First-principles data

With r2SCAN shifted to the HSE06 gap, we obtain for half-Heusler FeTiTe a direct absorption at 589 nm of 0.00 per μm and an efficiency of an ideal solar cell 0.5 μm thick by direct absorption of 7.1 %.

Calculations on full-Heusler Na₂TlSb with r2SCAN shifted to the HSE06 gap + spin-orbit coupling yield a direct absorption at 589 nm of 95 per μm and an efficiency of an ideal solar cell 0.5 μm thick by direct absorption of 5.9 %.